Q: What does LDA+SOC give for Ge7C (space group No. 156)?
A: The density of states within about 0.2 eV of the Fermi energy is 0.077 states/eV per atom.

Task: estimate the PBEsol result for HfTaSi2 (space group No. 65) (remark: doubtful).
Answer: density of states within about 0.2 eV of the Fermi energy 0.496 states/eV per atom